Task: estimate the DFT-r2SCAN result for Y2ZrIr2In3 in Amm2.
Answer: indium 5s occupation number per atom 1.1, indium 5s band centre (filled states only, Fermi level at zero) -5.84 eV, indium 5p occupation number per atom 2.2 and indium 5p band centre (filled states only, Fermi level at zero) -2.63 eV

Task: estimate the DFT-r2SCAN result for PtPd in Pmmn.
Answer: magnetization M 0.43 μ_B/atom

Task: estimate the r2SCAN+rVV10 result for Au2PoS in Cm.
Answer: unscreened Drude plasma frequency ħω_p 1.90 eV, minimum principal-axis bare plasma energy ħω_p,min 1.17 eV, lowest plasmon energy 11.34 eV, onset of interband transitions 0.90 eV, percentage of solar radiation absorbed by an opaque slab 53 % and light transmittance τv of a 10 nm layer 26 %

Q: What does r2SCAN shifted to the HSE06 gap give for Ag2F3 in C2/c?
A: The n∞ is 2.17, the electronic contribution to the dielectric constant is 4.72, the optical constant n at 589 nm is 2.75, the long-wavelength birefringence is 0.438, the birefringence at 589 nm is 0.929 and the photon energy at which the direct absorption coefficient reaches 1 μm⁻¹ is 2.35 eV.

Q: What does r2SCAN+rVV10 give for Er2K3SbTe6 in C2/m (remark: 4f levels left out)?
A: The calculated smallest direct band-gap energy Eg,dir is 2.27 eV, the bandgap calculated with spin–orbit coupling (SOC) is 1.99 eV and the calculated direct gap Eg,dir with spin-orbit coupling included is 2.05 eV.

Task: estimate the DFT-r2SCAN result for Co8Nb3Mg in P3m1.
Answer: magnesium electric field gradient (Vzz) 0.25 ×10²¹ V/m², Mg quadrupolar asymmetry parameter ηQ 0.00, magnitude of e²qQ/h at the Mg site 1.18 MHz and maximum magnesium nuclear quadrupole resonance (NQR) frequency 0.355 MHz

Q: What does DFT-r2SCAN give for cubic VPbO3?
A: The average on-site plus induced spin moment μs per V is 1 Bohr magnetons.

Q: What does DFT-r2SCAN give for VCrP4 in Cm?
A: The minimum P–P interatomic distance is 2.21 Å, the minimum chromium–phosphorus bond distance d_min is 2.34 Å and the minimum vanadium–phosphorus bond distance d_min is 2.40 Å.

Q: What does DFT-r2SCAN give for RbFrSeO3 in P-3m1?
A: The magnitude of e²qQ/h at the O site is 8.38 MHz and the maximum oxygen nuclear quadrupole resonance (NQR) frequency is 2.51 MHz.

Q: What does DFT-r2SCAN give for Na3AsOS3 in Cmc21?
A: The energy above the convex hull is 11 meV per atom, the cohesion energy is 3.40 eV atom⁻¹ and the calculated density is 2.50 g/cm³.

Q: What does DFT-r2SCAN give for Ba2Ir3AuSn4 in P-4m2?
A: The bandgap calculated with spin–orbit coupling (SOC) is 0.00 eV.

Q: What does DFT-r2SCAN give for Al3V2Ti2 in Cmmm?
A: The E_f is -0.32 eV atom⁻¹.

Task: estimate the DFT-r2SCAN result for In4CuSc5 in P4/mmm.
Answer: Im ε_inter at ħω = 0.5 eV 46, Im ε_inter at ħω = 0.75 eV 31, Im ε_inter at ħω = 1 eV 25, Im ε_inter at ħω = 1.25 eV 21, Im ε_inter at ħω = 1.5 eV 17 and Im ε_inter at ħω = 2 eV 16

Q: What does DFT-r2SCAN give for Pd2Sr3P4 in C2/m?
A: The average net Bader charge per Sr atom is 1.42 e, the average net Bader charge per Pd atom is -0.57 e and the average net Bader charge per P atom is -0.78 e.

Task: estimate the r2SCAN+rVV10 shifted to the HSE06 gap result for Na3Np2PuSe6 in C2/m.
Answer: n∞ 2.62, electronic contribution to the dielectric constant 6.87, optical constant n at 589 nm 2.32, long-wavelength birefringence 0.504, birefringence at 589 nm 0.194 and photon energy at which the direct absorption coefficient reaches 1 μm⁻¹ 1.69 eV

Q: What does DFT-r2SCAN give for Ag7Sc in Fm-3m?
A: The average net Bader charge per Sc atom is 1.57 e and the average net Bader charge per Ag atom is -0.22 e.